{"formula": "HfWTi2O8", "sg": "P-4m2", "xc": "PBEsol", "formation energy from the elements [eV per atom]": -2.87}
{"formula": "Na2MgSnSe4", "sg": "I-4", "xc": "LDA", "remark": "doubtful: it includes the strain energy of another functional's geometry", "formation energy from the elements [eV per atom]": -0.88}